Calculated properties

Task: estimate the transition-state theory on HSE06-D3(BJ)//r²SCAN+rVV10 result for the etch step (*O)2SiF2 + Cl2(g) → (*O)SiClF2 + *OCl (Cl2 breaking the Si-O back bond; once the site has reacted with 1 HF) on SiO2(101) (α-cristobalite, 4.9 F/nm²) (1.63 nm² supercell) (remark: r2SCAN+rVV10 missed its lab check on barriers; a higher saddle may lie on the way; a lower path may exist).
Answer: log10 of the reaction rate per free site in s⁻¹ from the gas phase at 1 Torr and 25 °C -44.4, log10 of the reaction rate per free site in s⁻¹ from the gas phase at 1 Torr and 250 °C -24.5, log10 of the reaction rate per free site in s⁻¹ from the gas phase at 1 Torr and 600 °C -13.7, log10 of the elementary-step rate constant in s⁻¹ from the adsorbed state at T = 25 °C -38.9, log10 of the elementary-step rate constant in s⁻¹ from the adsorbed state at T = 250 °C -17.4 and log10 of the elementary-step rate constant in s⁻¹ from the adsorbed state at T = 600 °C -6.0

Q: What does transition-state theory on rev-vdW-DF2//r²SCAN+rVV10 give for the reaction SiCl4(g) → SiCl3* + Cl* (dissociative adsorption) at the two atoms of one dimer (bare Si and bare Si) on 3C-SiC(001)-2×1, otherwise covered with H (surface cell area 1.52 nm²) (remark: r2SCAN+rVV10 missed its lab check on barriers)?
A: The log10 of the reaction rate per free site in s⁻¹ from the gas at 1 Torr and 1100 °C is 2.1, the log10 of the reaction rate per free site in s⁻¹ from the gas at 1 Torr and 1350 °C is 2.2, the log10 of the reaction rate per free site in s⁻¹ from the gas at 1 Torr and 1600 °C is 2.2 and the log10 k_ads→TS (k in s⁻¹) at 1100 °C is 11.3.